Crystal	Symmetry	Theory	Remark	Direction-averaged hole mass m_h (harmonic mean) [m0]
monoclinic Ga1 In1 O3	Cm	DFT (PBEsol)	doubtful	3.106